First-principles data

hexagonal gallium aluminum nitride Ga3AlN4 (P63mc) / DFT-r2SCAN / bulk modulus 201 GPa
tetragonal MgAuZn intermetallic (P4/nmm), (110) face / DFT-r2SCAN / surface energy 0.83 J/m²
rhombohedral RuRh3 intermetallic (R-3m), spin-orbit: if heavy / linear response in r2SCAN / electron-phonon coupling λ in r2SCAN, with any correction for spin-orbit coupling 0.47
orthorhombic strontium lanthanum gold telluride SrLaAuTe3 (Pnma) / DFT-r2SCAN / volume 33.0 Å³ per atom
orthorhombic copper zinc vanadium oxide CuZnVO4 (C2221) / r2SCAN+U / shear modulus 19 GPa / Young's modulus 53 GPa
orthorhombic cobalt iron sulfide CoFe2S4 (Imma), double counting: fixed, bands: r2scan, kelvin: 600, wavelength: 5000 / r2SCAN+DMFT at 600 K with no U on the anions and a fixed double counting / paramagnet's gap in DMFT's optics 0.0 eV / reflectance at 5000 nm by DMFT 81 % / absorption coefficient at 5000 nm by DMFT 23.2 per μm / weight of the conductivity under 0.5 eV by DMFT, as a share of the bands' 60 % / solar absorptance of a flat surface by DMFT 52 % / daylight transmittance of a metal's 10 nm film by DMFT 35 %
orthorhombic calcium tantalum niobium oxide Ca3Ta2Nb4O12 (Pmm2), temperature: 300 / DFT-HSE06 / lattice thermal conductivity in its best direction at 300 K by the Boltzmann equation in HSE06 30.13 W/(m K) / mean lattice thermal conductivity with one isotope of each element at 300 K by the Boltzmann equation in HSE06 21.99 W/(m K) / share of the heat-carrying phonons' scattering that is by four-phonon collisions at 300 K by the Boltzmann equation in HSE06 3.2 % / free path beyond which half of the heat is carried at 300 K by the Boltzmann equation in HSE06 75.4 nm / lattice thermal conductivity along a at 300 K by the Boltzmann equation in HSE06 27.42 W/(m K) / lattice thermal conductivity along b at 300 K by the Boltzmann equation in HSE06 6.86 W/(m K)
Li3B4C4 (P2/m) / DFT-r2SCAN / bulk modulus 134 GPa
hexagonal indium gallium selenide In7GaSe8 (P63mc), (10-13) face / DFT-r2SCAN (remark: perhaps lowered by a distortion) / surface energy 0.53 J/m²
perovskite cadmium metatitanate (Pnma) / r2SCANh / net moment 0.00 μB per atom
triclinic sodium molybdenum oxide NaMo2O4 (P-1), temperature: 900, bands: hse06, carriers: electrons, doping: 19 / perturbation theory (r2SCAN) / electronic permittivity, as AMSET was given it 15.8
trigonal In3AuPd2Ti3Li2 (P3m1) / HSEsol / theoretical least direct gap 0.91 eV / theoretical band gap with spin-orbit coupling 0.69 eV / density 8.27 g/cm³
monoclinic CuBaAs2O7 (P21/c) / r2SCAN+U / theoretical least direct gap 2.69 eV
trigonal Zr5Al3 intermetallic (P-3m1), spin-orbit: if heavy / anisotropic Eliashberg theory in r2SCAN / superconducting temperature by anisotropic Eliashberg theory in r2SCAN, with any correction for spin-orbit coupling 1.8 K
CaFeO3 (Pnma), (100) surface / DFT-r2SCAN / work function 5.64 eV
trigonal silver scandium selenide AgScSe2 (P-3m1), temperature: 300, carriers: holes, doping: 19 / DFT-r2SCAN / ratio of the best axis's peak power factor with holes at 300 K by AMSET to the worst axis's at that doping 1.8 / peak figure of merit with holes at 300 K for an assumed lattice 0.08 / holes' deformation potential 2.2 eV / electronic permittivity, as AMSET was given it 10.2 / static permittivity, as AMSET was given it 23.4